Simulation summary

As measured, UN (Fm-3m) has an ordered moment of 0.75 μB (NaCl type, for U, 0 K, neutron diffraction). According to r2SCAN+D4, UN [Fm-3m] has a m_spin(U) of 1.52 μB.